Calculated properties

rhombohedral Cu1 S2 Ta1 (space group R3m); DFT (r2SCAN); shear modulus G: 64 GPa; Young's modulus (Y): 165 GPa
cubic antiperovskite Ca3PbN; DFT (r2SCAN); shear modulus G: 39.2 GPa; Young's modulus (Y): 95 GPa